non-crystalline SiO2 with 4.1 surface OH groups per square nanometer, bis(2,4-dimethylpentadienyl)ruthenium adsorbed on a full inhibitor layer of bis(dimethylamino)dimethylsilane (bound by SiMe2(NMe2)2 + H* → SiC4H12N* + C2H7N; 2.1 per nm²), less one molecule per cell,, 1.45 nm² slab cell, gas phase at 10 Pa
functional: transition-state theory on HSE06-D3(BJ)//r²SCAN+rVV10
remark: not checked against measurements; one patch of a glass that a learned potential made; the reference layer relaxed to a lower form; the slab has a lower form; with estimated vibrations
log10 of the equilibrium site occupancy (fraction of sites) by the intact molecule at 250 °C, neglecting reactions: -7.6